Computed values

At the r2SCAN with spin–orbit coupling level, monoclinic Au₂K₂P₂Se₆ (C2/m, no. 12) (remark: The undoped crystal's own electrons and holes change the coefficient by 10 μV/K or more up to 10¹⁸ per cm³ at 900 K, and the second set's often at heavier doping and lower temperature too. Those values hang on the gap, and on giving electrons and holes the same relaxation time. r2SCAN usually makes a gap too narrow. HSE06 gives these bands a gap of 1.74 eV) shows a thermoelectric power of the undoped crystal at 600 K with density-of-states scattering of -954 uV/K and a thermoelectric power of the undoped crystal at 900 K with density-of-states scattering of -642 uV/K.
At the r2SCAN+U and HSE06 level, rhombohedral Cr₂MnNiO₆ (R3, no. 146) shows an elastic stiffness C11 of 382 GPa, an elastic stiffness C12 of 156 GPa, an elastic stiffness C13 of 150 GPa, an elastic stiffness C33 of 344 GPa, an elastic stiffness C44 of 134 GPa and an elastic stiffness C14 of -5.1 GPa.